First-principles data

When a 2D sheet of Bi₂SeTe₂ is calculated with r2SCAN, the electron affinity χ is 4.5 eV.
When a 2D sheet of Al₂SeS is calculated with PBEsol, the ionisation energy is 6.0 eV.
When La₂TiBiO₆ (P4/mmm) is calculated with PBEsol (remark: doubtful), the electronic DOS in a window of about ±0.2 eV centered on the Fermi energy is 0.493 states/eV per atom.
We ran r2SCAN on AlB2-type NbB2 (P6/mmm) (+1.5% uniaxial strain along [1-100], other dimensions held) and found that its mean nearest-neighbour distance is 2.013 Å, its d_min(B–first shell) is 1.796 Å and its longest center-to-vertex distance in the B coordination polyhedron is 1.820 Å.
We ran PBE on ScAsO₄ (I4̄) and found that its formation enthalpy is -2.2 eV per atom.
When Mn₂FeB₂O₆ (Pnnm) is calculated with PBE+U, the net magnetization is 0.0 μ_B/atom.
When cubic K3Sb (Fm-3m) (at 4 GPa) is calculated with PBE, the electron effective mass m* is 0.16 mₑ.
We ran MACE-MPA-0+D3(BJ) (machine-learned potential) on Sr₂ZrPbO₆ (Amm2) and found that its atomic volume is 15 Å³/atom.
We ran GW (G₀W₀@PBE) on K₂Ca₂AsBi (P4mm) (in the K₂Ca₂AsSb lattice) and found that its calculated energy gap is 1.4 eV.
When LiSbO₂ (P3m1) (pressurized to 2 GPa) is calculated with PET-MAD-S 1.6+D3(BJ) (machine-learned potential) (remark: doubtful: it relaxed to a cell whose proportions differ from the given one's by over 8%), the atomic volume is 15 Å³/atom.
We ran PBE on TaNiAs (Pnma) and found that its net magnetization is 0.0 μ_B/atom.
We ran rigid-ion Morse (force field) on Zr₂GeSiO₈ (Cmm2) and found that its atomic volume is 11 Å³/atom.